When Sn2Pb2MgSe5 in Imm2, No. 44 is calculated with DFT (r2SCAN), the lattice parameter along the a axis is 4.195 Å, the unit cell dimension b is 6.042 Å, the cell parameter along the c axis is 21.31 Å, the mass density is 6.584 g cm⁻³ and the ⟨dNN⟩ is 2.909 Å.

When AlFeMnMo in P4mm, No. 99 is calculated with DFT (r2SCAN), the lattice parameter along the a axis is 2.933 Å, the cell parameter along the c axis is 5.777 Å, the mass density is 7.808 g cm⁻³ and the ⟨dNN⟩ is 2.503 Å.

When FeAl2Si in P63/mmc is calculated with DFT (PBEsol), the lattice parameter along the a axis is 3.978 Å, the cell parameter along the c axis is 7.659 Å, the mass density is 4.363 g cm⁻³ and the ⟨dNN⟩ is 2.413 Å.

When OsYNaH6 in F-43m, No. 216 (under an applied pressure of 12 GPa) is calculated with DFT (r2SCAN), the lattice parameter along the a axis is 6.737 Å, the mass density is 6.694 g cm⁻³, the ⟨dNN⟩ is 1.848 Å, the shortest Os–neighbor distance in the first coordination shell is 1.696 Å, the maximum first-shell bond length around osmium is 1.696 Å and the change in cell volume is -11.94 %.

When ordered Ba0.25Sr0.75NiSi in I4mm, No. 107 (under an applied pressure of 4 GPa) is calculated with DFT (r2SCAN), the lattice parameter along the a axis is 5.758 Å, the cell parameter along the c axis is 14.60 Å, the mass density is 5.128 g cm⁻³, the ⟨dNN⟩ is 2.581 Å, the shortest Ba–neighbor distance in the first coordination shell is 3.220 Å and the maximum first-shell bond length around barium is 3.778 Å.

We ran DFT (r2SCAN) on LaLi2O6I in R-3, No. 148 (under an applied pressure of 8 GPa) and found that its lattice parameter along the a axis is 5.039 Å, its cell parameter along the c axis is 16.02 Å, its mass density is 5.314 g cm⁻³, its ⟨dNN⟩ is 1.920 Å and its mean distance d_avg of the 6 nearest atoms from the La site is 2.381 Å.

In the lab, IBr (Cmc21) at ambient pressure shows a density of 4.414 g/cm³. When IBr in P21/c (at 3 GPa) is calculated with rVV10, the lattice parameter along the a axis is 11.63 Å, the unit cell dimension b is 4.032 Å, the cell parameter along the c axis is 12.71 Å, the mass density is 5.382 g cm⁻³, the ⟨dNN⟩ is 2.699 Å and the shortest I–neighbor distance in the first coordination shell is 2.627 Å.

Measurements on unstrained Al4C3 (9R, R-3m) find a = 3.33, c = 24.89 Å (X-ray diffraction). Measurements on unstrained Al4C3 (hexagonal, R-3m) find a density of 2.99 g/cm³. We ran DFT (r2SCAN) on rhombohedral Al4C3 in R-3m (-4.5% uniaxial strain along [1-100]) and found that its lattice parameter along the a axis is 3.237 Å, its cell parameter along the c axis is 25.02 Å, its mass density is 3.066 g cm⁻³, its ⟨dNN⟩ is 1.939 Å, its shortest C–neighbor distance in the first coordination shell is 1.913 Å and its maximum first-shell bond length around carbon is 2.180 Å.

We ran DFT (r2SCAN) on FrAtBrCl in R3m, No. 160 and found that its lattice parameter along the a axis is 6.617 Å, its cell parameter along the c axis is 13.03 Å, its mass density is 5.532 g cm⁻³, its ⟨dNN⟩ is 2.957 Å and its mean bond length at the At site for 2-fold coordination is 2.711 Å.

When Co2SbAsS2 in P21, No. 4 (+2% uniaxial strain parallel to [001]) is calculated with hybrid DFT (HSE06), the lattice parameter along the a axis is 5.673 Å, the unit cell dimension b is 5.675 Å, the cell parameter along the c axis is 5.810 Å, the mass density is 6.723 g cm⁻³, the ⟨dNN⟩ is 2.318 Å and the shortest Sb–neighbor distance in the first coordination shell is 2.441 Å.

We ran DFT (r2SCAN) on Al3BN2P2 in P-4m2 and found that its lattice parameter along the a axis is 3.322 Å, its cell parameter along the c axis is 9.335 Å, its mass density is 2.929 g cm⁻³ and its ⟨dNN⟩ is 1.958 Å.

When InZnAgTi in P4mm, No. 99 is calculated with DFT (r2SCAN), the lattice parameter along the a axis is 2.997 Å, the cell parameter along the c axis is 7.716 Å, the mass density is 8.048 g cm⁻³ and the ⟨dNN⟩ is 2.797 Å.

When NiBa3O4 in R-3c, No. 167 (+1.2% uniaxial strain parallel to [11-20]) is calculated with DFT (r2SCAN), the lattice parameter along the a axis is 7.824 Å, the cell parameter along the c axis is 16.63 Å, the mass density is 5.995 g cm⁻³, the ⟨dNN⟩ is 2.273 Å, the shortest Ni–neighbor distance in the first coordination shell is 1.816 Å and the maximum first-shell bond length around nickel is 1.821 Å.

We ran hybrid DFT (HSE06) on LiSb3O4Cl2 in Amm2, No. 38 (+3% biaxial strain parallel to (100)) and found that its lattice parameter along the a axis is 5.264 Å, its unit cell dimension b is 5.450 Å, its cell parameter along the c axis is 12.18 Å, its mass density is 4.820 g cm⁻³, its ⟨dNN⟩ is 2.318 Å and its shortest Li–neighbor distance in the first coordination shell is 2.075 Å.

We ran DFT (r2SCAN) on CuSc3O6 in P-1, No. 2 (-1.5% biaxial strain parallel to (010)) and found that its lattice parameter along the a axis is 3.210 Å, its unit cell dimension b is 5.178 Å, its cell parameter along the c axis is 6.506 Å, its mass density is 4.627 g cm⁻³, its ⟨dNN⟩ is 1.943 Å and its shortest Sc–neighbor distance in the first coordination shell is 2.057 Å.

We ran DFT (r2SCAN) on zinc-blende SiGe in F-43m and found that its lattice parameter along the a axis is 5.544 Å, its mass density is 3.927 g cm⁻³, its ⟨dNN⟩ is 2.400 Å, its shortest Ge–neighbor distance in the first coordination shell is 2.400 Å and its maximum first-shell bond length around germanium is 2.400 Å.

When ordered YAgSe1.5S0.5 in Cm, No. 8 (under an applied pressure of 6 GPa) is calculated with DFT (r2SCAN), the lattice parameter along the a axis is 13.84 Å, the unit cell dimension b is 4.078 Å, the cell parameter along the c axis is 6.822 Å, the mass density is 6.081 g cm⁻³, the ⟨dNN⟩ is 2.589 Å and the shortest Y–neighbor distance in the first coordination shell is 2.698 Å.

When ordered CuIn0.5Ga0.5Se2 in I-4, No. 82 is calculated with DFT (r2SCAN), the lattice parameter along the a axis is 5.680 Å, the cell parameter along the c axis is 12.49 Å, the mass density is 5.172 g cm⁻³ and the ⟨dNN⟩ is 2.331 Å.

When NbTa2Si in Ama2, No. 40 (+1% biaxial strain parallel to (010)) is calculated with DFT (r2SCAN), the lattice parameter along the a axis is 5.195 Å, the unit cell dimension b is 7.112 Å, the cell parameter along the c axis is 7.252 Å, the mass density is 11.97 g cm⁻³, the ⟨dNN⟩ is 2.604 Å and the shortest Nb–neighbor distance in the first coordination shell is 2.495 Å.

When ordered Ga0.8Al0.2P0.8Sb0.2 in Imm2, No. 44 (-3% biaxial strain parallel to (001)) is calculated with hybrid DFT (HSE06), the lattice parameter along the a axis is 3.837 Å, the unit cell dimension b is 19.23 Å, the cell parameter along the c axis is 5.738 Å, the mass density is 4.326 g cm⁻³, the ⟨dNN⟩ is 2.368 Å and the shortest P–neighbor distance in the first coordination shell is 2.341 Å.

When ordered TiPtS1.5Se2.5 in Pm, No. 6 is calculated with rVV10, the lattice parameter along the a axis is 6.302 Å, the unit cell dimension b is 3.640 Å, the cell parameter along the c axis is 11.23 Å, the mass density is 6.298 g cm⁻³, the ⟨dNN⟩ is 2.501 Å and the cell angle beta (conventional cell) is 90.03 deg.

We ran DFT (PBEsol) on ordered Sn0.25Si0.25Ge0.5 in P-4m2, No. 115 and found that its lattice parameter along the a axis is 4.106 Å, its cell parameter along the c axis is 5.844 Å, its mass density is 4.922 g cm⁻³ and its ⟨dNN⟩ is 2.481 Å.

Experiment gives NaAsS2 (monoclinic, P21/c) a density of 2.86 g/cm³ (directly measured density). When NaAsS2 in C2/c, No. 15 is calculated with DFT (PBEsol), the lattice parameter along the a axis is 7.770 Å, the unit cell dimension b is 8.158 Å, the cell parameter along the c axis is 6.466 Å, the mass density is 3.089 g cm⁻³, the ⟨dNN⟩ is 2.407 Å and the cell angle beta (conventional cell) is 121.8 deg.

When TiZrSi in I4/mmm, No. 139 (+2.4% biaxial strain parallel to (001)) is calculated with DFT (r2SCAN), the lattice parameter along the a axis is 3.869 Å, the cell parameter along the c axis is 14.57 Å, the mass density is 5.091 g cm⁻³, the ⟨dNN⟩ is 2.743 Å, the shortest Zr–neighbor distance in the first coordination shell is 2.816 Å and the maximum first-shell bond length around zirconium is 2.819 Å.

When Ba2NF in R-3m, No. 166 (under an applied pressure of 2 GPa) is calculated with DFT (r2SCAN), the lattice parameter along the a axis is 3.955 Å, the cell parameter along the c axis is 19.61 Å, the mass density is 5.769 g cm⁻³, the ⟨dNN⟩ is 2.770 Å, the shortest F–neighbor distance in the first coordination shell is 2.890 Å and the maximum first-shell bond length around fluorine is 2.890 Å.

When B2Al4P5As in P3m1, No. 156 (-0.75% biaxial strain parallel to (0001)) is calculated with hybrid DFT (HSE06), the lattice parameter along the a axis is 3.642 Å, the cell parameter along the c axis is 18.47 Å, the mass density is 2.813 g cm⁻³, the ⟨dNN⟩ is 2.190 Å, the shortest P–neighbor distance in the first coordination shell is 1.971 Å and the maximum first-shell bond length around phosphorus is 2.372 Å.

When InNi2Nb in Fm-3m, No. 225 is calculated with DFT (r2SCAN), the lattice parameter along the a axis is 6.139 Å, the mass density is 9.333 g cm⁻³ and the ⟨dNN⟩ is 2.658 Å.

We ran r2SCAN+rVV10 on WVTe4 in Amm2 and found that its lattice parameter along the a axis is 14.08 Å, its unit cell dimension b is 3.570 Å, its cell parameter along the c axis is 6.182 Å, its mass density is 7.964 g cm⁻³, its ⟨dNN⟩ is 2.713 Å and its mean bond length at the V site for 6-fold coordination is 2.699 Å.

We ran DFT (PBEsol) on LaScPt2Zn in F222 and found that its lattice parameter along the a axis is 5.721 Å, its unit cell dimension b is 5.731 Å, its cell parameter along the c axis is 12.36 Å, its mass density is 10.48 g cm⁻³, its ⟨dNN⟩ is 2.767 Å and its mean bond length at the La site for 8-fold coordination is 3.167 Å.

When Si5C in P3m1, No. 156 (-1.6% biaxial strain parallel to (0001)) is calculated with DFT (r2SCAN), the lattice parameter along the a axis is 3.540 Å, the cell parameter along the c axis is 9.039 Å, the mass density is 2.580 g cm⁻³, the ⟨dNN⟩ is 2.117 Å, the shortest Si–neighbor distance in the first coordination shell is 1.914 Å and the maximum first-shell bond length around silicon is 2.342 Å.

We ran hybrid DFT (HSE06) on ordered NaSe0.75S0.25 in P3m1, No. 156 and found that its lattice parameter along the a axis is 4.635 Å, its cell parameter along the c axis is 10.67 Å, its mass density is 3.019 g cm⁻³ and its ⟨dNN⟩ is 2.668 Å.

We ran hybrid DFT (HSE06) on ordered CdS0.25Se0.25Te0.5 in R3m, No. 160 (-1% biaxial strain parallel to (0001)) and found that its lattice parameter along the a axis is 4.401 Å, its cell parameter along the c axis is 44.00 Å, its mass density is 5.508 g cm⁻³, its ⟨dNN⟩ is 2.672 Å, its shortest Se–neighbor distance in the first coordination shell is 2.648 Å and its maximum first-shell bond length around selenium is 2.680 Å.